DFT results

1. Si on an Al site at the Σ7 (321)[1̄11] symmetric tilt grain boundary of CsCl-structured NiAl, on an Al site at a distance of 2.8 Å from the grain boundary plane, 1 solute atom per 0.92 nm² of boundary: r2SCAN meta-GGA (remark: not checked against measurements) E_seg vs. substitutional solute in bulk NiAl (E_seg < 0: segregation favored) -0.12 eV